First-principles data

Q: What does ωB97X-D3(BJ) give for gaseous SbMe2(NHtBu)⁺ (doublet, cation of: (tert-butylamido)dimethylantimony)?
A: The Hirshfeld charge on the Sb atom is 0.59 e, the least positive Hirshfeld charge on one methyl ligand is 0.06 e, the most positive Hirshfeld charge on one methyl ligand is 0.08 e, the Hirshfeld charge on the tert-butylamido ligand is 0.28 e, the Hirshfeld spin population on the Sb atom is 0.37 and the lowest Hirshfeld spin population on one methyl ligand is 0.06.

Q: What does HSE06-D3(BJ) on r2SCAN+rVV10 geometries give for SnSSe(S-Sn-Se)/HfSe2, halfway between AbC AcB and AbC BaC, SnSSe on top and its atoms listed from the bottom (sites lettered from the bottom, anions in capitals, strained to a common lattice) (remark: not checked against measurements; sensitive to the layer spacing, which this method didn't relax)?
A: The energy relative to AbC AcB stacking is 29.29 meV per unit cell.

Q: What does DFT-r2SCAN give for an In atom (bonded to 6 O; 3.72 Å from the defect) at an O vacancy holding one H (charge +1; as H on metal; the missing O was bonded to 2 In and 1 Ga; nearest metals Ga at 1.9 Å, In at 2.1 Å, In at 2.7 Å, In at 3.3 Å and In at 3.5 Å) in amorphous In-Ga oxide (In:Ga = 2:1) (remark: not checked against measurements; a learned potential made the glass; without the cell's charged background, about 0.2 eV higher per unit of positive charge; with the core hole its sign may differ)?
A: The initial-state In 1s binding-energy shift (relative to its element's mean in the defect-free film) is -0.17 eV and the initial-state In 1s binding-energy shift (relative to the same atom without the defect) is 0.08 eV.

Task: estimate the PBEsol ΔSCF on r2SCAN geometries result for a Hf atom (bonded to 7 O at 2.05 to 2.40 Å and 1 F at 2.69 Å; bonded to the added F; 3.2 Å into the monoclinic HfO2(010) from the electrode's outer plane) at interstitial F (0.6 Å outside the electrode's outer plane) in a stack of stack of HfO2 (monoclinic, (010) orientation) between TiN(001) electrodes with its oxygen content raised by 7.5 atoms/nm² (remark: atoms' shifts narrowly missed their lab check; one small model of the interface; includes a wider rearrangement of the stack; atoms move off their sites; the frozen core made Hf's shifts 21% too large in test molecules).
Answer: core-level Hf 4f binding-energy shift (relative to the same atom without the defect) 0.23 eV, initial-state part of the Hf 4f shift (relative to the same atom without the defect) 0.26 eV and final-state (screening) part of the Hf 4f shift (relative to the same atom without the defect) -0.03 eV

Q: What does r2SCAN+rVV10 give for wurtzite AlN with Li on 4.17% of the cation sites and P on 4.17% of the cation sites (stress-free, one quasi-random Al44Li2P2N48 cell, uniform polarization reversal through the layered hexagonal structure) (remark: not checked against measurements)?
A: The switching barrier is 224.7 meV per formula unit, the energy of the reversed state relative to the start, with the dopants left in place is 3.8 meV per formula unit and the spontaneous polarization (half the charge switched along c) is 135.9 μC/cm².

Task: estimate the DD-r2SCAN result for a Mn_Ti center in rutile TiO2 (net spin 4 μB at charge +1 and 3 μB at charge 0) (remark: the same atoms are lower as another defect; depends on the cell's size).
Answer: mass-weighted displacement ΔQ between the charge states (+1/0) 3.64 amu^½ Å and largest displacement of an atom between the charge states (+1/0) 0.25 Å

Q: What does r2SCAN+rVV10 give for an O atom (bonded to C, and to 2 La of the surface) of intact adsorbed acetic acid on (0001)-oriented hexagonal La2O3 with a hydroxylated surface carrying 10.0 OH sites per nm² (coverage 0.83 per nm²) (remark: one of several forms of this termination; the surface is metastable, as it has a lower form; at best metastable, as a reacted form is lower; a bond of the surface opens)?
A: The bond length O-C is 1.33 Å, the shortest bond length O-La (to the surface) is 2.55 Å, the longest bond length O-La (to the surface) is 2.67 Å and the height above the adsorbate-free surface's top heavy atom is 0.2 Å.

Task: estimate the DFT-HSE06 result for a Ni_Si center in zinc-blende Si0.5Ge0.5 (F-43m, cubic) (an ordered alloy, charge +1, spin 1/2, about C3v symmetry, nucleus: Si with 4 Ge at 2.40 to 2.41 Å, 3.91 Å from the atom with the most spin, mean of 3 alike) (remark: sensitive to the k-mesh; rough, as it's sensitive to the k-mesh; the isotropic part lacks core polarization).
Answer: principal ²⁹Si hyperfine value (smallest in size) -5.39 MHz, principal ²⁹Si hyperfine value (middle in size) -6.20 MHz and principal ²⁹Si hyperfine value (largest in size) -12.3 MHz

Q: What does PBEsol on r2SCAN geometries give for a Nb_Al center in trigonal Al3Ni2 (P-3m1, trigonal) (the lowest of the inequivalent sites) (remark: not checked against measurements)?
A: The solution energy (against bulk Nb and bulk Al) is 1.70 eV.

Q: What does DFT-HSE06 give for Zr on Al's site next to Zr on Al's site in wurtzite AlN (P63mc) (in its lowest form at each charge) (remark: not checked against measurements)?
A: The lowest principal value of the elastic dipole (positive if it expands the crystal) (charge +1, Fermi level at the valence band top) is 20.8 eV, the middle principal value of the elastic dipole (positive if it expands the crystal) (charge +1, Fermi level at the valence band top) is 25.2 eV and the highest principal value of the elastic dipole (positive if it expands the crystal) (charge +1, Fermi level at the valence band top) is 25.8 eV.

Q: What does PBEsol ΔSCF on HSE06 geometries give for an O atom (bonded to 2 Si at 1.63 to 1.64 Å with an angle of 151°; 2.0 Å from the defect's centre; 0.1 Å into the Si from the Si/SiO2 interface at the channel's lower face) at a Si dangling bond (backed by two Si and one O) with added F (charge 0; at the Si/SiO2 interface at the channel's lower face) in a stack of HfO2/SiO2/Si(001) stack (model 2) (remark: atoms' shifts narrowly missed their lab check; one small model of the interface)?
A: The core-level O 1s binding-energy shift (relative to the same atom without the defect) is 0.14 eV, the initial-state part of the O 1s shift (relative to the same atom without the defect) is 0.11 eV and the final-state (screening) part of the O 1s shift (relative to the same atom without the defect) is 0.03 eV.

Q: What does optB88-vdW//rev-vdW-DF2 give for Ta(CH3O)4(NH2)* + CH3O* formation from Ta(CH3O)5(NH2)* on the (10-11) plane of ε-TaN with a terminating N layer (remark: this method puts whole depositions too far uphill; a bond is so stretched that an adsorbate may be little more than its pieces)?
A: The reaction energy (each species adsorbed separately) is -2.03 eV.

Q: What does LAK on r2SCAN geometries give for an O atom (bonded to 2 Ga and 1 Zn; 2.86 Å from the defect) at an O vacancy with two H 2.7 and 4.2 Å away (charge +2; as one H on metal and a hydroxyl; the missing O was bonded to 3 Ga; the metals nearest to the vacant site are Ga at 2.0 Å, Ga at 2.1 Å, Ga at 2.4 Å, Ga at 2.8 Å and Ga at 3.4 Å) in amorphous Ga-Zn oxide (Ga:Zn = 5:1) (remark: such values missed their lab check; a learned potential made the glass)?
A: The quadrupole coupling C_Q of ¹⁷O is 5.68 MHz.

Q: What does rev-vdW-DF2 give for TiBr4* → TiBr3* + Br* on Si-terminated C54-TiSi2(111) with preadsorbed N(CH3)2 at 3.7 nm⁻² (1.36 nm² cell) (remark: this method missed its lab check on clean surfaces' barriers; an adsorbed state may be short-lived; the surface itself rearranges; the layer rearranges into a higher form than its reference, and a lower one may exist; the barrier may be far too high, as the top wasn't joined to the reactant; no saddle, as the path falls straight to the products)?
A: The energy of the proposed path's top above the adsorbed reactant is 1.24 eV.

Q: What does DFT-HSE06 give for interstitial H at the interfaces of Si3N4 on both polar surfaces of Al0.25Ga0.75N (0.1 Å into the amorphous Si3N4 from interface 2, the N face, (000-1), of Al0.25Ga0.75N against Si3N4, bonded to 1 N at charge +1, bonded to 1 Si at charge -1) (remark: one site in one model; the H stays a proton, with its electrons on the stack's own atoms; this method missed its lab check)?
A: The isotropic Si-29 hyperfine coupling of the atom with the most spin (charge state 0) is -526.7 MHz.

Q: What does ωB97M-V with measured sublimation enthalpies and rev-vdW-DF2's formation energy of the solid give for the reaction Co(CO)4(g) + SiH3N(CH3)2(g) → CoSi(s) + CH3NCH2(g) + 4 CO(g) + 2 H2(g) (remark: this method missed its lab check)?
A: The reaction enthalpy at 298 K is 0.09 eV.